Calculated properties

We ran LDA on neutral V_Sn in C6 Si5 Sn1 [P3m1, No. 156] (48-atom cell) and found that its mean outward shift of the defect site's first shell of neighbours is -0.047 Å and its largest shift of a host atom is 0.162 Å.
When neutral V_Ga (6-fold site) in Ga1 O3 Sc1 [Cm, No. 8] (30-atom cell) is calculated with PBE, the net spin moment of the cell is 3 μB and the largest spin moment on one atom is 0.574 μB.
We ran LDA on a (110)-oriented film of AgGaS2 (silver gallium disulfide) (about 8 Å thick (on the ordered crystal's own axes)) and found that its ionization energy is 6.19 eV.
We ran PET-OMAD-S (machine-learned potential) on the (10-10) Cu1 Pt1 Sn2 surface [P-3m1, No. 164] (10.6 Å film) and found that its surface energy is 0.94 J/m2.
We ran SevenNet-l3i5 (machine-learned potential) on TiTaRu2 [Fm-3m] and found that its formation energy is -0.57 eV/atom.
When Mg1 O5 Si1 Zn2 [P4/nmm, No. 129] is calculated with PBE, the density is 4.449 g/cm³, the mean distance to the nearest neighbour is 1.821 Å, the lattice constant a is 6.527 Å, the lattice constant c is 4.611 Å, the mean distance from Zn to its 5 nearest neighbours is 2.178 Å and the mean distance from Mg to its 5 nearest neighbours is 2.039 Å.
When Pt1 Si2 Zr1 [Pmn21, No. 31] is calculated with WC (remark: doubtful: it includes the strain energy of another functional's geometry), the formation energy is -0.78 eV/atom.
We ran r2SCAN on the (111) face of Na2O (sodium monoxide) [Fm-3m, No. 225] (19.2 Å film) (remark: doubtful: it includes the strain energy of another functional's geometry) and found that its surface energy is 0.44 J/m2.
When Pd4 Si1 Zr1 [P-6, No. 174] is calculated with r2SCAN, the volume is 15.6 Å³/atom.
When Zn_Pd in L12 PdCu3 [Pm-3m, No. 221] (1 in 8) is calculated with PET-MAD-S 1.6 (machine-learned potential), the substitution energy is 0.09 eV.
We ran PBE on neutral V_Nb in Hf1 N4 Nb1 Ti2 [Pmm2, No. 25] (32-atom cell) and found that its density of states within about 0.4 eV of the Fermi level is 0.385 states/eV per atom.
We ran PBEsol on CaMgZn4As4 [P-1] and found that its lattice constant a is 4.085 Å, its lattice constant b is 6.799 Å and its lattice constant c is 7.040 Å.